| compound | space group | functional | result |
|---|---|---|---|
| orthorhombic ScTi₃Ga₄ | Pmma | r2SCAN | saturation magnetization 0.20 T; Fermi-level spin polarization 23 % |
| Na3Tl3AgCl8 | C2/m | r²SCAN+rVV10 | mean atoms-in-molecules (AIM) charge on Na 0.88 e; mean atoms-in-molecules (AIM) charge on Tl 0.73 e; mean atoms-in-molecules (AIM) charge on Ag 0.86 e; mean atoms-in-molecules (AIM) charge on Cl -0.71 e |